First-principles data

scheelite-type LiBiF<sub>4</sub>(101) surface, 9.6 Å film
functional: PBEsol
surface formation energy: 0.56 J/m^2

Li<sub>2</sub>BrI(010) surface in Cm, 10.8 Å film
functional: WC
remark: doubtful: it includes the strain energy of another functional's geometry
surface formation energy: 0.15 J/m^2

YWN<sub>3</sub>(010) surface in C2/m, 7.1 Å film
functional: MS-PBEl
remark: doubtful: it includes the strain energy of another functional's geometry
surface formation energy: 1.23 J/m^2

fluorite-type barium fluoride(110) surface, 4.3 Å film
functional: r²SCAN+rVV10
surface formation energy: 0.54 J/m^2
experiment: BaF2 (Fm-3m): surface energy 0.28 J/m² (experimental)

Ca<sub>2</sub>GaSi(110) surface in Amm2, 8.9 Å film
functional: r2SCAN
surface formation energy: 0.88 J/m^2

BaO (barium oxide) in P6<sub>3</sub>/mmc, (10-10) face, 7.8 Å film
functional: vdW-DF2
remark: doubtful: it includes the strain energy of another functional's geometry
surface formation energy: 0.49 J/m^2

TiIr<sub>2</sub>(010) surface in Cmmm, 11.8 Å film
functional: optB88-vdW
remark: doubtful: it includes the strain energy of another functional's geometry
surface formation energy: 3.34 J/m^2

PdAuAgIn(100) surface in I-4m2, 6.2 Å film
functional: PBEsol
surface formation energy: 1.16 J/m^2

Ba<sub>6</sub>Au<sub>2</sub>Al(100) surface in Fmmm, 11.4 Å film
functional: HISS
remark: doubtful: it includes the strain energy of another functional's geometry
surface formation energy: 0.36 J/m^2

K2PbSnAs2 in P3m1, (11-20) surface, 8.4 Å film
functional: BLYP
surface formation energy: 0.25 J/m^2

K<sub>2</sub>BC<sub>3</sub>N<sub>3</sub>(010) surface in Fdd2, 10.0 Å film
functional: SevenNet-0 (machine-learned potential)
surface formation energy: 0.13 J/m^2

Zr<sub>3</sub>CoGe<sub>2</sub>(100) surface in Pnma, 16.0 Å film
functional: PBEsol
surface formation energy: 1.82 J/m^2

Pt<sub>2</sub>Ni<sub>3</sub>(110) surface in I4/mmm, 7.6 Å film
functional: PET-OMat-S (machine-learned potential)
surface formation energy: 2.10 J/m^2

IrCu2 in P-3m1, (0001) surface, 12.6 Å film
functional: PBEsol
surface formation energy: 2.02 J/m^2

Pd<sub>2</sub>TeSe<sub>6</sub>(11-20) surface in P-31m, 13.4 Å film
functional: HSE06
remark: doubtful: it includes the strain energy of another functional's geometry
surface formation energy: -0.12 J/m^2

SrAg2GaSi in I4mm, (100) surface, 4.4 Å film
functional: PET-OMat-S (machine-learned potential)
surface formation energy: 0.73 J/m^2

Mn<sub>2</sub>AgAl<sub>3</sub>(110) surface in P4/mmm, 7.8 Å film
functional: PET-OMat-S (machine-learned potential)
surface formation energy: 1.49 J/m^2

TaCo<sub>2</sub>B<sub>4</sub>(001) surface in Immm, 18.5 Å film
functional: HISS
remark: doubtful: it includes the strain energy of another functional's geometry
surface formation energy: 3.25 J/m^2

LaAu4AgGa2 in R-3m, (11-20) surface, 8.9 Å film
functional: r²SCAN+D4
surface formation energy: 1.07 J/m^2

VNi<sub>2</sub>Al<sub>3</sub>(110) surface in P4/mmm, 3.9 Å film
functional: WC
remark: doubtful: it includes the strain energy of another functional's geometry
surface formation energy: 2.05 J/m^2

Ti2NAs in R3m, (11-20) surface, 4.7 Å film
functional: PBEsol
surface formation energy: 2.02 J/m^2

Nb5Ru6Pt in Immm, (001) surface, 6.3 Å film
functional: PBEsol
surface formation energy: 2.83 J/m^2

KIBr<sub>2</sub>(11-20) surface in R-3m, 7.9 Å film
functional: r2SCAN
surface formation energy: 0.09 J/m^2

CaZn<sub>2</sub>Al<sub>2</sub>(100) surface in I4/mmm, 8.2 Å film
functional: MS-PBEl
remark: doubtful: it includes the strain energy of another functional's geometry
surface formation energy: 1.08 J/m^2

ScPd<sub>3</sub>Au<sub>3</sub>(10-11) surface in R-3, 11.8 Å film
functional: PET-MAD-S 1.6 (machine-learned potential)
surface formation energy: 1.38 J/m^2

V<sub>4</sub>MoIr<sub>5</sub>(110) surface in P4/mmm, 7.7 Å film
functional: LDA
remark: doubtful: it includes the strain energy of another functional's geometry
surface formation energy: 3.87 J/m^2

BaCu2Al in Pmmn, (010) surface, 13.9 Å film
functional: HSE12
remark: doubtful: it includes the strain energy of another functional's geometry
surface formation energy: 0.82 J/m^2

MgPd<sub>4</sub>Sn<sub>2</sub>(0001) surface in R-3m, 14.5 Å film
functional: r2SCAN
surface formation energy: 0.72 J/m^2

PtNi<sub>3</sub>(10-10) surface in R-3m, 6.0 Å film
functional: r²SCAN+rVV10
remark: doubtful: it includes the strain energy of another functional's geometry
surface formation energy: 2.40 J/m^2

Sc<sub>2</sub>Te<sub>3</sub> (scandium(III) telluride) in C2/m, (010) face, 18.2 Å film
functional: LDA
remark: doubtful: it includes the strain energy of another functional's geometry
surface formation energy: 0.49 J/m^2

rutile-type iridium oxide(100) surface, 9.0 Å film
functional: PET-OMat-S (machine-learned potential)
surface formation energy: 1.80 J/m^2

IrCo4Al5 in P4/mmm, (110) surface, 6.1 Å film
functional: PBEsol
surface formation energy: 2.40 J/m^2